First-principles data

RPBE gives F in an interstitial site at the Si-terminated CoSi2(111)–Ru(0001) coincidence boundary (areal solute density 1/0.86 nm⁻², commensurate 7:13 surface cells, θ = 5.2°, ε(Ru) = 2%, 2%) (remark: not checked against measurements; an idealized interface, with no sites tried inside the Ru) an E_seg,min (bulk interstitial reference in CoSi2, negative = bound) of -1.12 eV. r2SCAN gives interstitial O at the Σ9 (221)[1-10] symmetric tilt grain boundary in fluorite CoSi2 (most stable interstitial site, one solute atom per 1.27 nm²) (remark: not checked against measurements) a solute segregation energy from a bulk interstitial position in CoSi2 (negative for binding) of -1.18 eV.